DFT results

With a collision-limit estimate on r2SCAN-D4//PBE0-D3(BJ), we obtain for the gas-phase reaction ZnMe(Me-amd) → Zn(Me-amd) + Me (Me-amd: N,N'-dimethylacetamidinato) (remark: not checked against measurements) a log10 k∞ (s⁻¹), upper bound, 200 °C of -13.9, a log10 k∞ (s⁻¹), upper bound, 300 °C of -8.3 and a log10 k∞ (s⁻¹), upper bound, 400 °C of -4.4. Calculations on the reaction Si-H* + SiH4 → Si-SiH3* + H2 (ligand exchange on a hydrogen-ended surface) on dimerized silicon (100)-(2×1) with one Si–H bond per dimer atom (A_cell = 1.18 nm²) with transition-state theory on HSE06-D3(BJ)//r2SCAN+rVV10 with a ωB97M-V cluster correction (remark: not checked against measurements) yield a log10 reaction rate (s⁻¹ per free site, from the gas, 1 Torr, 100 °C) of -31.5, a log10 reaction rate (s⁻¹ per free site, from the gas, 1 Torr, 200 °C) of -24.1, a log10 reaction rate (s⁻¹ per free site, from the gas, 1 Torr, 300 °C) of -19.3, a log10 reaction rate (s⁻¹ per free site, from the gas, 1 Torr, 400 °C) of -15.9, a common logarithm of the rate coefficient in s⁻¹ for reaction from the adsorbed state at T = 100 °C of -25.8 and a common logarithm of the rate coefficient in s⁻¹ for reaction from the adsorbed state at T = 200 °C of -17.8. Calculations on an O atom (neighbours Ga at 1.82 Å (which has 3 O), Zn at 1.88 Å (4 O), Zn at 1.93 Å (4 O); 3.35 Å from the defect) at an O vacancy (charge +1; the missing O was bonded to 2 Ga and 1 Zn; nearest metals Ga at 1.8 Å, Zn at 2.1 Å, Ga at 2.6 Å, Zn at 3.2 Å and Ga at 3.5 Å) in amorphous Ga-Zn oxide (Ga:Zn = 1:1) with HSE06 on r2SCAN geometries (remark: not checked against measurements; a learned potential made the glass; this form is never the stable one in HSE06) yield a ¹⁷O Fermi contact term of -49.4 MHz, a smallest-magnitude ¹⁷O A-tensor principal component of -37.5 MHz, an intermediate-magnitude principal component of the oxygen-17 hyperfine interaction of -38.3 MHz and a principal ¹⁷O hyperfine coupling constant of largest magnitude of -72.4 MHz. With rev-vdW-DF2//r2SCAN+rVV10, we obtain for the reaction [C2H3N3]* + Ru(tmm)(CO)3 → [C2H3N3]Ru(tmm)(CO)2* + CO (Ru(tmm)(CO)3 = tricarbonyl(trimethylenemethane)ruthenium) at a full inhibitor layer of 1,2,4-triazole (bound by triazole → C2H3N3*; 3.8 per nm²) on clean ruthenium (0001) surface (in-plane cell area 1.57 nm²) (remark: not checked against measurements; the separated products may be too high) a ΔEr for non-interacting reactants going to non-interacting products of 0.93 eV. With r2SCAN+rVV10//rev-vdW-DF2, we obtain for SiFCH3 adsorbed on Si-terminated NbSi2(10-12) (remark: the same calculation in rev-vdW-DF2 missed its lab check) a formation energy relative to CH4(g), SiH4(g), HF(g) and H2(g) of -1.53 eV. Calculations on a C atom (in C2H5; bonded to 3 H and C) of the adsorbed product of the step ZnEt2 → ZnEt* + Et* on bare Rh(111) (coverage 1.01 per nm²) with r2SCAN ΔSCF on r2SCAN+rVV10 geometries (remark: its lab check passed, but had no case like this; the product may have lower forms) yield a binding energy of the C 1s photoemission line (zero at the Fermi level, calibrated using one measured line) of 283.76 eV. With a collision-limit estimate on ωB97M(2)//PBE0-D3(BJ), we obtain for the gas-phase reaction GeCl3(NC4H8) → GeCl3 + NC4H8 (NC4H8: pyrrolidino) (remark: not checked against measurements) a log10 k∞ (s⁻¹), upper bound, 200 °C of -14.5, a log10 k∞ (s⁻¹), upper bound, 300 °C of -8.5 and a log10 k∞ (s⁻¹), upper bound, 400 °C of -4.2. With optB88-vdW//rev-vdW-DF2, we obtain for C6* (chain) → CCCCC* + C* on Si-terminated CoSi2(111) (chain-C6: a chain of bare carbon atoms) (remark: not checked against measurements; the surface itself rearranges) a reaction energy E_rxn, non-interacting separate adsorbates of 0.83 eV.